DFT results

We ran r²SCAN on a (100)-oriented film of VGeSb (about 7 Å thick (on the ordered crystal's own axes), with Nb for the outermost V) and found that its magnetic moment is 0.2 μ_B/atom.

We ran r²SCAN on Mn2Al2SiGe in Imma and found that its magnetic moment is 0.7 μ_B/atom.